DFT results

When NaLiMgCl4 (Imma) is calculated with r²SCAN, the minimum lithium–chlorine bond distance d_min is 2.36 Å, the minimum magnesium–chlorine bond distance d_min is 2.47 Å and the minimum sodium–chlorine bond distance d_min is 2.69 Å. We ran r2SCAN+rVV10 on C16H14N4O4 (P21/c) and found that its calculated energy band gap is 3.40 eV.